Q: What does DFT-PBEsol give for a (010) slab of InGa$_{3}$N$_{2}$Sb$_{2}$ in Cm (7.6 Å film)?
A: The ionization potential is 4.8 eV.

Task: estimate the DFT-r2SCAN result for a sheet of PtSe2 in R-3m (2 layers).
Answer: ionization potential 5.5 eV